Within r²SCAN+rVV10, a surface Hf atom (bonded to 4 O and 4 F; 2.4 Å below the adsorbate-free surface's top heavy atom; one of 3 alike) beside intact adsorbed Sn(NMe2)4 on fluorinated monoclinic HfO2(-111), with 18.3 F per nm² (coverage 0.76 per nm²) (remark: the surface is metastable, as it has a lower form; a bond of the surface opens) is found to have a d_min(Hf–O) of 2.05 Å, a maximum Hf–O bond length of 2.17 Å, a d_min(Hf–F) of 2.13 Å and a maximum Hf–F bond length of 2.23 Å.